Computed values

When Y₄HfN₅ (I4/m) is calculated with r2SCAN (remark: the crystal is unstable), the energy released on reaction with solid Cu is 0.10 eV per Cu atom.